Computed values

When Bi2CuB2O7 (space group P-421m, tetragonal) is calculated with HSE06+D3, the enthalpy of formation is -1.66 eV per atom.
We ran PBEsol on Hf8W2Mo3Re10Zn (space group C2/m) and found that its enthalpy of formation is -0.29 eV per atom.
When ilmenite silver antimonate is calculated with r2SCAN, the enthalpy of formation is -1.13 eV per atom.
When Be2Al2O5 (space group C2221, orthorhombic) is calculated with HSE06, the enthalpy of formation is -2.89 eV per atom.